{"compound": "alpha-Sn", "space_group": "Fd-3m", "method": "DFT (LDA)", "DOS within ~0.2 eV of EF [states/eV per atom]": 0.064, "VRH shear modulus G [GPa]": 23.26, "Young's modulus (Voigt–Reuss–Hill average) [GPa]": 59.55, "elastic modulus C11 [GPa]": 66.95, "elastic modulus C12 [GPa]": 34.25, "elastic modulus C44 [GPa]": 29.45, "measured": "C11 = 69 GPa (semiconducting form), C12 = 29.3 GPa (gray tin), C44 = 36.2 GPa (semiconducting form); Sn (I41/amd): Young's modulus = 44.3 GPa (298 K, commercially pure); Sn (β (tetragonal), I41/amd): shear modulus = 20.6 GPa"}
{"compound": "Fe2 Ni1 Si1", "space_group": "F4̄3m", "method": "DFT (LDA)", "DOS within ~0.2 eV of EF [states/eV per atom]": 1.121, "average Fermi velocity [10⁵ m/s]": 2.491, "DOS spin polarization near EF [%]": -48.32, "highest spin moment of any atom [Bohr magnetons]": 2.318}
{"compound": "Co2 Fe5", "space_group": "Fmmm", "system": "+2.4% biaxial strain in the (001) plane", "method": "DFT-r2SCAN", "DOS within ~0.2 eV of EF [states/eV per atom]": 0.424, "DOS spin polarization near EF [%]": -40.88, "highest spin moment of any atom [Bohr magnetons]": 2.722}
{"compound": "Al1 Cu1 Pt1", "space_group": "F4̄3m", "method": "DFT (LDA)", "DOS within ~0.2 eV of EF [states/eV per atom]": 0.355, "average Fermi velocity [10⁵ m/s]": 8.689}
{"compound": "NbMoS4", "system": "sheet", "method": "GFN1-xTB (tight binding)", "DOS within ~0.2 eV of EF [states/eV per atom]": 0.851}
{"compound": "Nb1 O6 Sr2 Ti1", "space_group": "P4/mmm", "method": "DFT-PBEsol", "remark": "doubtful: the k-mesh, or the interpolation on it, may be too coarse", "DOS within ~0.2 eV of EF [states/eV per atom]": 0.203}
{"compound": "B1 N1 Ni1 P1", "space_group": "P6̄m2", "method": "DFT-r2SCAN", "DOS within ~0.2 eV of EF [states/eV per atom]": 0.493}
{"compound": "ordered ZrTa₀.₅Nb₀.₅N₂", "space_group": "Pmm2", "system": "+1% biaxial strain in the (001) plane", "method": "DFT-r2SCAN", "DOS within ~0.2 eV of EF [states/eV per atom]": 0.313, "energy difference ΔE with respect to the unstrained lattice [meV/atom]": 4.246, "average in-plane normal stress (+ tensile, − compressive) [GPa]": 6.129}
{"compound": "Mo2 W5", "space_group": "C2/m", "system": "-0.8% biaxial strain in the (010) plane", "method": "DFT-PBE", "DOS within ~0.2 eV of EF [states/eV per atom]": 0.512, "energy difference ΔE with respect to the unstrained lattice [meV/atom]": 3.208, "average in-plane normal stress (+ tensile, − compressive) [GPa]": -3.868}
{"compound": "NiSi2", "space_group": "Fm-3m", "system": "+3.6% uniaxial strain along [001], other dimensions held", "method": "DFT-r2SCAN", "DOS within ~0.2 eV of EF [states/eV per atom]": 0.280, "average Fermi velocity [10⁵ m/s]": 7.380}
{"compound": "NiZnSb", "space_group": "F-43m", "system": "+0.5% uniaxial strain along [111]", "method": "DFT (LDA)", "DOS within ~0.2 eV of EF [states/eV per atom]": 0.373, "average Fermi velocity [10⁵ m/s]": 8.476}
{"compound": "Mo1 Te2 V1", "space_group": "P3̄m1", "method": "DFT-PBEsol", "remark": "doubtful", "DOS within ~0.2 eV of EF [states/eV per atom]": 0.601, "average Fermi velocity [10⁵ m/s]": 2.790, "DOS spin polarization near EF [%]": 81.75, "highest spin moment of any atom [Bohr magnetons]": 1.487}